Calculated properties

Compound; Space group; System; Method; Remark; Result
dicalcium nitride; #166; r²SCAN geometry; r²SCAN + Boltzmann transport with a constant relaxation time; "this method missed its lab check on Hall coefficients for a constant mean free path; without dispersion, so weakly bound layers or chains may lie too far apart; so anisotropic that a polycrystal's value can lie far from the mean"; "ordinary R_H (B ∥ a, B → 0, 295 K) -8.11 ×10⁻¹⁰ m³/C; weak-field ordinary Hall constant at 295 K for a c-axis field (positive if hole-like) -4.60 ×10⁻¹⁰ m³/C; ordinary Hall effect (OHE) coefficient averaged over orientations at 295 K (weak field, negative for electrons) -6.94 ×10⁻¹⁰ m³/C"
aluminum arsenide; -; Er_Al; DFT (r2SCAN); -; "shortest Er–As bond length, q = 0 2.66 Å; off-center displacement of Er (charge state 0) 0.16 Å"
gaseous Ni(O2CH); -; name: (formato)nickel; ωB97M-V//ωB97X-D3(BJ); not checked against measurements; "ionisation energy (vertical) 8.48 eV; adiabatic ionization energy (AIE) 8.32 eV"
Al substituting for Mo at the (112)[1-10] symmetric tilt grain boundary in C11b MoSi2; -; 1.22 solute atoms per nm²; RPBE; not checked against measurements; most-stable-site segregation energy, bulk MoSi2 same-site reference, negative when bound -1.42 eV